At the r2SCAN level, β-PtO$_2$ shows a magnetic moment per atom of 0.00 μB per atom.

At the HSE06 level, cesium lead fluoride (CsPbF$_3$) [R$\bar{3}$] shows a magnetic moment per atom of 0.00 μB per atom.

At the r2SCAN+rVV10 level, potassium tungsten oxide (KWO$_3$) [P6$_3$/mmc] shows a magnetic moment per atom of 0.00 μB per atom.

At the r2SCAN+rVV10 level, Cu5Be2B5Te12 [I-4] shows a magnetic moment per atom of 0.00 μB per atom.

At the PBEsol level, Cs$_2$BaZn$_4$Ga$_4$Sb$_8$O$_{32}$ [P$\bar{4}$] shows a magnetic moment per atom of 0.00 μB per atom.

At the r2SCAN level, LuZnBe(PO$_4$)F$_4$ [Cm] shows a magnetic moment per atom of 0.00 μB per atom.

According to r2SCAN, RbMg$_6$(BF$_4$)F$_{12}$ [C2/m] has a magnetic moment per atom of 0.00 μB per atom.

According to r2SCAN, the Co-Ni compound CoNi [P4/nmm] has a magnetic moment per atom of 1.27 μB per atom. In experiments on CoNi (Fm-3m), the saturation moment per atom is 1.2 μB (extrapolated to 0 K and infinite field, magnetic induction).

According to r2SCAN, K2Au3Si4O8 [Pmmm] has a magnetic moment per atom of 0.00 μB per atom.

According to PBEsol, the Na-Ag-Cd compound Na$_8$Ag$_3$Cd [P422] has a magnetic moment per atom of 0.00 μB per atom.

At the r2SCAN level, Ir$_8$B$_8$I [C2/m] shows a magnetic moment per atom of 0.00 μB per atom.

At the r2SCAN+rVV10 level, sodium lithium bismuth oxide (NaLiBi$_2$O$_6$) [P$\bar{1}$] shows a magnetic moment per atom of 0.00 μB per atom.

According to r2SCANh, magnesium cadmium sulfide (Mg$_3$CdS$_4$) [P$\bar{4}$3m] has a magnetic moment per atom of 0.00 μB per atom.

According to r2SCAN, the Pt-Cu compound Pt$_2$Cu [P$\bar{3}$m1] has a magnetic moment per atom of 0.00 μB per atom.

At the r2SCAN level, Ba2Zr7O16 [R-3] shows a magnetic moment per atom of 0.00 μB per atom.

According to r2SCAN+rVV10, PbNd4Te3 [I4/mmm] (remark: 4f moments left out) has a magnetic moment per atom of 0.00 μB per atom.

According to r2SCAN+rVV10, gold indium aluminum sulfide (Au$_2$InAlS$_4$) [I$\bar{4}$2m] has a magnetic moment per atom of 0.00 μB per atom.

According to LDA, TaSiAs [P4/nmm] has a magnetic moment per atom of 0.00 μB per atom.

At the r2SCAN level, sodium copper sulfide (NaCuS$_2$) [C2/m] shows a magnetic moment per atom of 0.00 μB per atom.

According to r2SCAN, vanadium sulfide (V$_5$S$_9$) [P$\bar{1}$] (remark: the magnetic order is undecided) has a magnetic moment per atom of 0.50 μB per atom.

At the r2SCAN+rVV10 level, lanthanum rhodium telluride (La$_3$RhTe$_2$) [I4/mmm] shows a magnetic moment per atom of 0.00 μB per atom.

According to r2SCAN+rVV10, lead telluride (Pb$_2$Te$_3$) [C2/c] has a magnetic moment per atom of 0.00 μB per atom.

According to r2SCAN, the Zr-Ga-Al compound Zr$_2$GaAl$_3$ [P6$_3$/mmc] has a magnetic moment per atom of 0.00 μB per atom.

At the HSE06 level, Pd$_8$AsS [P$\bar{4}$] shows a magnetic moment per atom of 0.00 μB per atom.